At the optB88-vdW level, α-SnS (space group Pnma) shows a longitudinal wave velocity vl of 3.37 km/s, a shear-wave speed of 1.97 km/s and a Debye characteristic temperature of 217 K. When it is measured, the longitudinal speed of sound is 3715 m/s, or 3.715 km/s (ultrasonic pulse echo), the transverse speed of sound is 1701 m/s (ultrasonic pulse echo) and the Debye temperature is 198 K (from elastic constants, ultrasonic pulse echo).
At the r2SCANh level, orthorhombic Cd₂O₄Sn shows a calculated min. direct gap of 1.99 eV.